Simulation summary

isolated system of one neutral cobalt atom and one neutral zinc atom, lowest electronic state found, relative to the separated-atom limit | scalar-relativistic ωB97M-V (remark: not checked against measurements) | interaction energy at a separation of 2 Å 0.813 eV | interaction energy at a separation of 2.2 Å 0.191 eV
an isolated pair of neutral Al and Hf atoms, lowest electronic state found, relative to the separate atoms | scalar-relativistic CCSD(T) (remark: not checked against measurements; lacks spin-orbit coupling, which matters here; less sure, as one determinant describes the pair poorly) | interaction energy at a separation of 2 Å 1.103 eV
isolated system of one neutral titanium atom and one neutral cadmium atom, lowest electronic state found, relative to the separated-atom limit | scalar-relativistic LDA (remark: not checked against measurements) | interaction energy at a separation of 0.7 Å 567.7 eV | interaction energy at a separation of 0.8 Å 336.8 eV | interaction energy at a separation of 0.9 Å 209.8 eV | interaction energy at a separation of 1 Å 135.1 eV | interaction energy at a separation of 1.1 Å 88.70 eV | interaction energy at a separation of 1.2 Å 58.80 eV
isolated system of one neutral chromium atom and one neutral gallium atom, lowest electronic state found, relative to the separated-atom limit | scalar-relativistic MP2 (remark: not checked against measurements) | interaction energy at a separation of 0.6 Å 651.2 eV | interaction energy at a separation of 0.7 Å 381.1 eV | interaction energy at a separation of 0.8 Å 236.5 eV | interaction energy at a separation of 0.9 Å 149.8 eV | interaction energy at a separation of 1 Å 93.84 eV | interaction energy at a separation of 1.1 Å 59.25 eV
isolated system of one neutral helium atom and one neutral cadmium atom, lowest electronic state found, relative to the separated-atom limit | scalar-relativistic MP2 (remark: not checked against measurements) | interaction energy at a separation of 0.7 Å 78.70 eV | interaction energy at a separation of 0.8 Å 50.63 eV | interaction energy at a separation of 0.9 Å 33.10 eV | interaction energy at a separation of 1 Å 21.87 eV | interaction energy at a separation of 1.1 Å 14.64 eV | interaction energy at a separation of 1.2 Å 9.976 eV
isolated system of one neutral chromium atom and one neutral manganese atom, lowest electronic state found, relative to the separated-atom limit | scalar-relativistic CCSD(T) (remark: not checked against measurements; less sure, as one determinant describes the pair poorly) | interaction energy at a separation of 1.3 Å 8.232 eV | interaction energy at a separation of 1.4 Å 4.607 eV
an isolated pair of neutral Ge and Os atoms, lowest electronic state found, relative to the separate atoms | scalar-relativistic ωB97M-V (remark: not checked against measurements; lacks spin-orbit coupling, which matters here) | interaction energy at a separation of 1.6 Å 8.418 eV | interaction energy at a separation of 1.8 Å 0.304 eV | interaction energy at a separation of 2 Å -2.680 eV
isolated system of one neutral lanthanum atom and one neutral gold atom, lowest electronic state found, relative to the separated-atom limit | scalar-relativistic CCSD(T) (remark: not checked against measurements) | interaction energy at a separation of 1 Å 348.1 eV | interaction energy at a separation of 1.1 Å 217.5 eV | interaction energy at a separation of 1.2 Å 137.4 eV | interaction energy at a separation of 1.3 Å 87.55 eV | interaction energy at a separation of 1.4 Å 56.03 eV | interaction energy at a separation of 1.5 Å 35.77 eV
isolated system of one neutral neon atom and one neutral titanium atom, lowest electronic state found, relative to the separated-atom limit | scalar-relativistic ωB97M-V (remark: not checked against measurements) | interaction energy at a separation of 2.6 Å 0.225 eV | interaction energy at a separation of 2.8 Å 0.142 eV
isolated system of one neutral selenium atom and one neutral hafnium atom, lowest electronic state found, relative to the separated-atom limit | scalar-relativistic PBE0 (remark: not checked against measurements) | interaction energy at a separation of 0.35 Å 8423.9 eV | interaction energy at a separation of 0.4 Å 5712.4 eV | interaction energy at a separation of 0.45 Å 4013.5 eV | interaction energy at a separation of 0.5 Å 2888.3 eV | interaction energy at a separation of 0.6 Å 1525.3 eV | interaction energy at a separation of 0.7 Å 840.4 eV
isolated system of one neutral manganese atom and one neutral germanium atom, lowest electronic state found, relative to the separated-atom limit | scalar-relativistic ωB97M-V (remark: not checked against measurements) | interaction energy at a separation of 1.2 Å 40.45 eV | interaction energy at a separation of 1.3 Å 25.90 eV | interaction energy at a separation of 1.4 Å 16.33 eV | interaction energy at a separation of 1.5 Å 10.23 eV | interaction energy at a separation of 1.6 Å 6.443 eV | interaction energy at a separation of 1.8 Å 1.730 eV
isolated system of one neutral fluorine atom and one neutral osmium atom, lowest electronic state found, relative to the separated-atom limit | scalar-relativistic PBE0 (remark: not checked against measurements; lacks spin-orbit coupling, which matters here) | interaction energy at a separation of 0.8 Å 168.7 eV | interaction energy at a separation of 0.9 Å 98.20 eV | interaction energy at a separation of 1 Å 57.39 eV | interaction energy at a separation of 1.1 Å 32.56 eV | interaction energy at a separation of 1.2 Å 17.24 eV | interaction energy at a separation of 1.3 Å 7.983 eV
an isolated pair of neutral C and Ar atoms, lowest electronic state found, relative to the separate atoms | scalar-relativistic CCSD(T) (remark: not checked against measurements) | interaction energy at a separation of 0.1 Å 8156.3 eV | interaction energy at a separation of 0.125 Å 5743.2 eV | interaction energy at a separation of 0.15 Å 4261.0 eV | interaction energy at a separation of 0.2 Å 2576.5 eV | interaction energy at a separation of 0.25 Å 1658.0 eV | interaction energy at a separation of 0.3 Å 1108.0 eV
isolated system of one neutral calcium atom and one neutral barium atom, lowest electronic state found, relative to the separated-atom limit | scalar-relativistic LDA (remark: not checked against measurements) | interaction energy at a separation of 0.7 Å 624.6 eV | interaction energy at a separation of 0.8 Å 400.5 eV | interaction energy at a separation of 0.9 Å 269.4 eV | interaction energy at a separation of 1 Å 184.8 eV | interaction energy at a separation of 1.1 Å 125.7 eV | interaction energy at a separation of 1.2 Å 86.33 eV
isolated system of one neutral boron atom and one neutral strontium atom, lowest electronic state found, relative to the separated-atom limit | scalar-relativistic MP2 (remark: not checked against measurements) | interaction energy at a separation of 1.5 Å 6.572 eV | interaction energy at a separation of 1.6 Å 4.744 eV | interaction energy at a separation of 1.8 Å 2.465 eV | interaction energy at a separation of 2 Å 0.706 eV | interaction energy at a separation of 2.2 Å -0.149 eV
isolated system of one neutral carbon atom and one neutral chlorine atom, lowest electronic state found, relative to the separated-atom limit | scalar-relativistic PBE0 (remark: not checked against measurements) | interaction energy at a separation of 0.8 Å 67.58 eV | interaction energy at a separation of 0.9 Å 37.48 eV | interaction energy at a separation of 1 Å 19.21 eV | interaction energy at a separation of 1.1 Å 8.424 eV | interaction energy at a separation of 1.2 Å 2.192 eV | interaction energy at a separation of 1.3 Å -1.301 eV